First-principles data

Formula; Space group; Case; Functional; Remark; Result
bare W(110) versus amorphous Si3N4 with 4.3 NH2 and 4.3 NH per nm²; -; "initial uptake of MoCl5 after the inhibitor N,N-dimethylaniline (100 Pa; a layer with a one-molecule gap in each cell wherever it stays), gas-phase precursor at a pressure of 10 Pa"; transition-state theory on rev-vdW-DF2//r2SCAN+rVV10 (no better than guessing on published processes); "this method missed its lab check on sticking probabilities; first steps on ideal surfaces, not a film's selectivity; one patch of a glass that a learned potential made; the limits are for a further step that takes 1 s or no time; the slab has a lower form; this approach missed its lab check on selectivity; uptake on Si3N4 may be too high; uptake on W(110) may be too high"; "lower limit of log10 of the uptake rate on W(110) over that on Si3N4 (550 °C) 0.4; upper limit of log10 of the uptake rate on W(110) over that on Si3N4 (550 °C) 1.4"
extra Cd atom in OSG (SiCOH) in which one quarter of the bridges are CH2; -; lowest-energy site per supercell, averaged over supercells; HSE06 on r2SCAN geometries; "not checked against measurements; the glass is a bond-switching model"; "transition level above valence band (+2/+1) 1.51 eV; transition level above valence band (+1/0) 1.83 eV"
alpha-Al2O3; R-3c; C on Al's site next to C on O's site, charge -3, atom: C with 1 C at 1.25 Å and 3 Al at 1.96 to 2.11 Å, part of the defect; PBEsol ΔSCF on r2SCAN geometries; "such values missed their lab check; less sure, as charge may have moved towards the hole"; core-level C 1s binding-energy shift (relative to C on Al's site at charge +1) -10.26 eV
intermediate of the gas-phase ligand exchange Cu(iPr-amd) + SiH3N(CH3)2 → Cu(N(CH3)2) + SiH3N(C(CH3)(NCH(CH3)2))(CH(CH3)2); -; "singlet, with both the old and the new bonds; iPr-amd: N,N'-diisopropylacetamidinate"; PBE0-D3(BJ)//ωB97X-D3(BJ); not checked against measurements; enthalpy at 298 K relative to the separated reactants -107.2 kJ/mol
isolated neutral Mn–Te atom pair; -; lowest unrestricted SCF solution located; scalar-relativistic r2SCAN; spin-contaminated, so the true ground state's may differ; net number of unpaired spins (0.35 Å apart) 1
AlN(0001), with NH2 on three in four of the top Al atoms and NH3 on the rest; -; reaction N-H* + hexyne → N-(hexyne·H)* (hexyne = 3-hexyne), 1.00 nm² cell; rev-vdW-DF2//r2SCAN+rVV10; "not checked against measurements; the polar slab has an unscreened field"; reaction energy (from the separated reactants to the adsorbed products, with the surface annealed) -0.32 eV
decomposition SiFI3* → SiI3* + F* over Ni-terminated δ-Ni2Si(100), indexed with b < a < c; -; -; harmonic transition-state theory on RPBE//rev-vdW-DF2; "only an estimate, as no saddle converged; further bonds break past the saddle"; "log10 of the forward rate constant in s⁻¹ (200 °C) 6.3; log10 of the forward rate constant in s⁻¹ (300 °C) 7.5; log10 of the forward rate constant in s⁻¹ (400 °C) 8.3; log10 of the backward rate constant in s⁻¹ (300 °C, per site at unit coverages) 1.4; log10 of the reaction probability per collision from the gas (300 °C) -6.4"
baddeleyite-type hafnia; -; substitutional Pd impurity at the Hf site, total magnetic moment 0 μB for q = -2 and 1 μB for q = -3; DD-r2SCAN; such values missed their lab check; "vertical emission energy if radiative (electron capture at charge -2) 0.48 eV; vertical photoionization energy (electron release from charge -3) 3.24 eV"
bixbyite indium(III) oxide; -; pair made of a substitutional Mo impurity at the In site and a substitutional C impurity at the O site, charge +3, C1 symmetry, local vibrational mode: the highest of 2, an asymmetric O-C-Mo stretch; PBEsol at r2SCAN's lattice; its lab check passed, but had no case like this; harmonic wavenumber 1274 cm-1
gas-phase reaction ZrCpH3 → ZrCpH2 + H; -; -; PBE0-D3(BJ); not checked against measurements; "bond dissociation enthalpy at 298 K 293.9 kJ/mol; reaction entropy at 298 K and 1 bar 110 J/(mol K)"
clean TiN(100); -; "tricarbonyl(2,3-dimethylbutadiene)ruthenium adsorbed on a full inhibitor layer of 3-hexyne (bound by hexyne → C6H9* + ½ H2; 2.8 per nm²), 1.78 nm² supercell"; transition-state theory on optB88-vdW//r2SCAN+rVV10; "not checked against measurements; its electronic state is in doubt; with estimated vibrations"; "log10 of the rate constant of molecular desorption in s⁻¹ (150 °C) 10.8; log10 of the rate constant of molecular desorption in s⁻¹ (250 °C) 12.5"
the reaction CH3CCH* → CH3CC* + H* on Rh(111); -; -; harmonic transition-state theory on r2SCAN+rVV10//rev-vdW-DF2; "the same calculation in rev-vdW-DF2 missed its lab check on barriers; the slab's lower magnetic state isn't used"; "log10 of the forward rate constant in s⁻¹ (200 °C) 5.0; log10 of the forward rate constant in s⁻¹ (300 °C) 6.5; log10 of the forward rate constant in s⁻¹ (400 °C) 7.6; log10 of the backward rate constant in s⁻¹ (300 °C, per site at unit coverages) 6.9; log10 of the reaction probability per collision from the gas (300 °C) 0.0"